r2SCAN+rVV10 run on trigonal InSnAsSe (P3m1) finished: energy of formation = -0.33 eV/atom
PBEsol run on hexagonal Mo4BP3 (P63/mmc) finished: energy of formation = -0.62 eV/atom
r2SCAN+rVV10 run on monoclinic Sr2HfNbO6 (P21/c) finished: energy of formation = -3.40 eV/atom
r²SCAN run on tetragonal Hg3Cd3In (I4mm) finished: energy of formation = 0.01 eV/atom
r²SCAN run on NaMgPd3Hg4 (P6/mmm) finished: energy of formation = -0.28 eV/atom
r2SCAN+U run on monoclinic Cu3AsO4 (Pc), spin-unpolarized finished: energy of formation = -0.92 eV/atom
HSE06+D3 run on rhombohedral W2MoSe4S2 (R3m) finished: energy of formation = -0.73 eV/atom
PBEsol run on cubic Ca2Y6SbSe7 (Fm-3m) finished: energy of formation = -1.82 eV/atom
r²SCAN run on orthorhombic Zn2SiO4 (Fddd) finished: energy of formation = -2.17 eV/atom; vs measured: Zn2SiO4 (R-3): formation enthalpy -1636.7 kJ/mol, or -2.4233 eV/atom (298 K)
r2SCAN+rVV10 run on Ba4Pt3Si16P4 (R3c), no spin finished: energy of formation = -0.50 eV/atom
r²SCAN run on monoclinic RhIrSb2Se2 (P21) finished: energy of formation = -0.59 eV/atom
r²SCAN run on TiTa7 (R-3m) finished: energy of formation = 0.03 eV/atom